{"formula": "tungsten(VI) oxide", "sg": "No. 57", "xc": "phonons at Γ and the response to a field (r2SCAN)", "DC dielectric constant specified in the AMSET settings": 41.2, "polar phonon effective energy ħω_eff [meV]": 82}
{"formula": "Ba2SiSb4", "sg": "No. 122", "case": "temperature: 300, bands: hse06, carriers: electrons, doping: 19", "xc": "phonons at Γ and the response to a field (r2SCAN)", "DC dielectric constant specified in the AMSET settings": 22.2, "polar phonon effective energy ħω_eff [meV]": 11}
{"formula": "YGeSbTe4", "sg": "No. 8", "xc": "phonons at Γ and the response to a field (r2SCAN)", "DC dielectric constant specified in the AMSET settings": 20.5, "polar phonon effective energy ħω_eff [meV]": 17}
{"formula": "cadmium diarsenide", "sg": "No. 98", "case": "temperature: 300, bands: hse06, carriers: holes, doping: 19", "xc": "phonons at Γ and the response to a field (r2SCAN+rVV10)", "DC dielectric constant specified in the AMSET settings": 17.7, "polar phonon effective energy ħω_eff [meV]": 13}
{"formula": "SnPdS", "sg": "No. 198", "case": "temperature: 600, bands: hse06, carriers: holes, doping: 19", "xc": "phonons at Γ and the response to a field (r2SCAN+rVV10)", "DC dielectric constant specified in the AMSET settings": 37.7, "polar phonon effective energy ħω_eff [meV]": 26}
{"formula": "AgAu3O6", "sg": "P1", "case": "temperature: 900, bands: hse06, carriers: electrons, doping: 19", "xc": "phonons at Γ and the response to a field (r2SCAN)", "DC dielectric constant specified in the AMSET settings": 10.7, "polar phonon effective energy ħω_eff [meV]": 57}
{"formula": "Te8S", "sg": "C2", "case": "temperature: 600, bands: hse06, carriers: holes, doping: 19", "xc": "phonons at Γ and the response to a field (r2SCAN)", "DC dielectric constant specified in the AMSET settings": 28.1, "polar phonon effective energy ħω_eff [meV]": 9}
{"formula": "MgNaAs", "sg": "No. 129", "case": "temperature: 900, bands: hse06, carriers: holes, doping: 19", "xc": "phonons at Γ and the response to a field (r2SCAN+rVV10)", "DC dielectric constant specified in the AMSET settings": 15.3, "polar phonon effective energy ħω_eff [meV]": 24}
{"formula": "OsSb2", "sg": "Pnnm", "case": "temperature: 300, bands: hse06, carriers: electrons, doping: 19", "xc": "phonons at Γ and the response to a field (r2SCAN)", "DC dielectric constant specified in the AMSET settings": 30.0, "polar phonon effective energy ħω_eff [meV]": 26}
{"formula": "BiInNi2Zr2", "sg": "No. 122", "case": "temperature: 900, bands: hse06, carriers: electrons, doping: 19", "xc": "phonons at Γ and the response to a field (r2SCAN+rVV10)", "DC dielectric constant specified in the AMSET settings": 26.7, "polar phonon effective energy ħω_eff [meV]": 30}
{"formula": "ZnCuYAsP", "sg": "No. 156", "case": "temperature: 900, bands: hse06, carriers: electrons, doping: 19", "xc": "phonons at Γ and the response to a field (r2SCAN)", "DC dielectric constant specified in the AMSET settings": 26.8, "polar phonon effective energy ħω_eff [meV]": 31}
{"formula": "PbIn3Ni4Zr4Li3", "sg": "No. 160", "case": "temperature: 300, bands: hse06, carriers: electrons, doping: 19", "xc": "phonons at Γ and the response to a field (r2SCAN)", "DC dielectric constant specified in the AMSET settings": 31.6, "polar phonon effective energy ħω_eff [meV]": 28}
{"formula": "InZnSbTe", "sg": "No. 29", "case": "temperature: 600, bands: hse06, carriers: holes, doping: 19", "xc": "phonons at Γ and the response to a field (r2SCAN)", "DC dielectric constant specified in the AMSET settings": 12.9, "polar phonon effective energy ħω_eff [meV]": 22}
{"formula": "AuCu8Ag3O6", "sg": "No. 12", "xc": "phonons at Γ and the response to a field (r2SCAN+U)", "DC dielectric constant specified in the AMSET settings": 8.5, "polar phonon effective energy ħω_eff [meV]": 17}
{"formula": "AuCa2P", "sg": "No. 11", "case": "temperature: 600, bands: hse06, carriers: electrons, doping: 19", "xc": "phonons at Γ and the response to a field (r2SCAN)", "DC dielectric constant specified in the AMSET settings": 23.1, "polar phonon effective energy ħω_eff [meV]": 33}
{"formula": "AgCu3O2", "sg": "R-3m", "case": "temperature: 600, bands: hse06, carriers: holes, doping: 19", "xc": "phonons at Γ and the response to a field (r2SCAN+U)", "DC dielectric constant specified in the AMSET settings": 8.4, "polar phonon effective energy ħω_eff [meV]": 24}
{"formula": "ordered Ag2Mg0.5Cd0.5GeTe4", "sg": "No. 81", "case": "temperature: 900, bands: hse06, carriers: holes, doping: 19", "xc": "phonons at Γ and the response to a field (r2SCAN)", "DC dielectric constant specified in the AMSET settings": 12.9, "polar phonon effective energy ħω_eff [meV]": 18}
{"formula": "ordered ZnSb1.5As0.5", "sg": "No. 14", "case": "temperature: 600, bands: hse06, carriers: holes, doping: 19", "xc": "phonons at Γ and the response to a field (r2SCAN)", "DC dielectric constant specified in the AMSET settings": 15.5, "polar phonon effective energy ħω_eff [meV]": 18}
{"formula": "Ni3Co2Ti4ScLi3Ge5", "sg": "No. 5", "case": "temperature: 600, bands: hse06, carriers: holes, doping: 21", "xc": "phonons at Γ and the response to a field (r2SCAN+rVV10)", "DC dielectric constant specified in the AMSET settings": 30.2, "polar phonon effective energy ħω_eff [meV]": 37}
{"formula": "IrCo3Ge3Sb6Te3", "sg": "No. 148", "case": "temperature: 300, bands: hse06, carriers: electrons, doping: 19", "xc": "phonons at Γ and the response to a field (r2SCAN)", "DC dielectric constant specified in the AMSET settings": 31.3, "polar phonon effective energy ħω_eff [meV]": 25}
{"formula": "BiAlCdTe", "sg": "No. 160", "case": "temperature: 600, bands: hse06, carriers: holes, doping: 19", "xc": "phonons at Γ and the response to a field (r2SCAN+rVV10)", "DC dielectric constant specified in the AMSET settings": 13.9, "polar phonon effective energy ħω_eff [meV]": 23}
{"formula": "In2TlKTeSe3", "sg": "No. 4", "case": "temperature: 600, bands: hse06, carriers: electrons, doping: 19", "xc": "phonons at Γ and the response to a field (r2SCAN+rVV10)", "DC dielectric constant specified in the AMSET settings": 18.4, "polar phonon effective energy ħω_eff [meV]": 11}
{"formula": "Sn2LaPbKTe5", "sg": "No. 160", "case": "temperature: 600, bands: hse06, carriers: electrons, doping: 19", "xc": "phonons at Γ and the response to a field (r2SCAN+rVV10)", "DC dielectric constant specified in the AMSET settings": 40.7, "polar phonon effective energy ħω_eff [meV]": 15}
{"formula": "SbAsTe3", "sg": "No. 12", "xc": "phonons at Γ and the response to a field (r2SCAN+rVV10)", "DC dielectric constant specified in the AMSET settings": 98.1, "polar phonon effective energy ħω_eff [meV]": 15}